DFT-HSE06 gives the Hf–vacancy complex (Hf_Al–v_Al) in w-aluminum nitride (charge +1, spin 3/2, about Cs symmetry, nucleus: N with 2 Al at 1.84 Å and 1 Hf at 1.96 Å, 3.27 Å from the atom with the most spin) (remark: the ground state is unsure) a ¹⁴N Fermi contact hyperfine constant of 5.77 MHz, a dipolar hyperfine coupling T of ¹⁴N (A∥ = A_iso + 2T) of 2.33 MHz, a C_Q(¹⁴N) of -1.57 MHz, an EFG asymmetry parameter η of 0.86, a net unpaired spin inside the atomic Voronoi polyhedron of 0.150 electrons and a N_s↑ − N_s↓ in the atom's PAW sphere of 0.008 electrons.